r2SCAN+SOC run on Hf3NbRu2Zn2 [I4mm] finished: formation energy = -0.40 eV per atom
r²SCAN run on HfZrPt2Ga4 [Amm2], at 4 GPa finished: volume per atom = 16.3 Å³/atom
GGA-PBEsol run on ordered In₀.₂Ga₀.₆Al₀.₂P [No. 44] (remark: doubtful) finished: low-frequency dielectric constant = 12.6
GGA-PBEsol run on ordered Sn₀.₅Ge₂.₅C [No. 35], at a pressure of 4 GPa (remark: doubtful: the cell's symmetry or starting geometry may have kept it from a lower structure) finished: largest Ge–ligand distance in the first coordination shell = 2.505 angstrom, volumetric change = -3.973 %
r²SCAN run on Al₂CuSeTe₃ [No. 1] (remark: without LO-TO splitting) finished: highest-frequency Γ mode without LO–TO splitting = 346 cm-1
GGA-PBEsol run on ZnZr₃ [No. 223] finished: formation energy = -0.15 eV per atom
GGA-PBEsol run on Hf2WPd [Cmmm] finished: volume per atom = 17.8 Å³/atom
HISS+SOC run on RuPt3 [Pm-3m] finished: calculated band gap E_g = 0.00 eV
HSE run on Cs3TaS2Se2 [Fmm2] (remark: without LO-TO splitting) finished: highest-frequency Γ mode without LO–TO splitting = 437 cm-1
GGA-PBEsol run on SnPb [P4/mmm] finished: transverse elastic wave velocity in the polycrystal = 1.093 km s⁻¹, Debye temperature from elastic wave velocities = 120.8 K
r²SCAN run on Na2ZnGeTe4 [I-4] finished: formation energy = -0.60 eV per atom
GGA-PBEsol run on EuGe₂IrRu [No. 22] finished: density of states within about 0.4 eV of the Fermi energy = 1.565 states/eV per atom, spin polarisation of the electronic states near the Fermi level = 73.34 %, highest zone-center phonon frequency of the computed cell = 276.2 cm-1, largest on-site spin moment = 6.692 μB